{"formula": "t-ZrO₂ (001) slab in vacuum (P42/nmc, 2 cation layers)", "case": "indexed on a 3.6 × 3.6 × 5.2 Å cell, bare", "xc": "HSE06 on r2SCAN+rVV10 geometries", "remark": "not checked against measurements; the k-mesh can miss a band edge", "bulk-referenced electron affinity (average of the two surfaces) [eV]": 2.47}
{"formula": "a free-standing (001) film of 2 cation layers cut from tetragonal (P42/nmc) Hf0.5Zr0.5O2", "case": "indexed on a 3.6 × 3.6 × 5.2 Å cell, Hf and Zr in alternate planes, in-plane lattice relaxed, with areas as cut, bare, held to its symmetry", "xc": "r2SCAN+rVV10", "remark": "not checked against measurements; keeps its phase only while its symmetry is held; the k-mesh can miss a band edge", "bulk-referenced electron affinity (average of the two surfaces) [eV]": 3.19}
{"formula": "unsupported (110) nanosheet comprising 8 cationic layers of m-HfO₂ (P21/c)", "case": "with 1 × (O added as a peroxide) on each face per 38 Å² cell", "xc": "HSE06 on r2SCAN+rVV10 geometries", "remark": "not checked against measurements; the k-mesh can miss a band edge", "bulk-referenced electron affinity (average of the two surfaces) [eV]": 1.65}